First-principles data

Rb4CdSb2 in R-3m / r2SCAN+rVV10 / electron band mass: 0.26 mₑ
silver hafnium fluoride AgHfF5 in Immm / r²SCAN / electron band mass: 0.65 mₑ
C9H10N2S in P-1 / r2SCAN+rVV10 / electron band mass: 2.50 mₑ
MnBr2·2H2O in C2/m / r2SCAN+U+rVV10 / electron band mass: 0.37 mₑ
gallium(I) bromide (GaBr) in C2/m / r2SCAN+rVV10 / electron band mass: 0.48 mₑ
cesium potassium thallium chloride Cs2KTl3Cl6 in C2/m / r2SCAN+rVV10 / electron band mass: 0.97 mₑ
vanadium tetrafluoride (VF4) in Pbam / r2SCAN+U+rVV10 / electron band mass: 27.00 mₑ
Li4RuSiO6 in C2 / r²SCAN / electron band mass: 5.60 mₑ
C6H12Cl6N8O2P6 in P-1 / r2SCAN+rVV10 / electron band mass: 4.70 mₑ
Zr2AtBr5 in Amm2 / r2SCAN+rVV10 / electron band mass: 1.50 mₑ
C7H9AuN4S2 in P-1 / r2SCAN+rVV10 / electron band mass: 2.00 mₑ
cesium lithium phosphide CsLi2P in R-3m / r2SCAN+rVV10 / electron band mass: 0.32 mₑ
CuAs2Cl in R3m / r2SCAN+rVV10 / electron band mass: 0.41 mₑ
Gd3ONS2 in C2/m / r²SCAN / electron band mass: 1.20 mₑ
cesium gold selenide Cs3AuSe2 in R-3c / r2SCAN+rVV10 / electron band mass: 0.44 mₑ
lanthanum aluminum boride LaAl2B28 in P1 / r²SCAN / electron band mass: 0.73 mₑ
Ba2ZrWO6 in I4/mmm / r2SCAN+U / electron band mass: 0.58 mₑ
NpHAt2 in R3m / r2SCAN+rVV10 / electron band mass: 3.60 mₑ
C14H7N4O12Rb in P-1 / r2SCAN+rVV10 / electron band mass: 12.00 mₑ
Zr(C2O4)(OH)2 in C2/c / r²SCAN / electron band mass: 2.90 mₑ
K2TlRhCl6 in R-3 / r2SCAN+rVV10 / electron band mass: 0.76 mₑ
TlMnO3 in C2/c / r2SCAN+U / electron band mass: 0.43 mₑ
SrSbO2Cl in Cmcm / r²SCAN / electron band mass: 0.83 mₑ
SbCl2F5 in P-1 / r2SCAN+rVV10 / electron band mass: 1.50 mₑ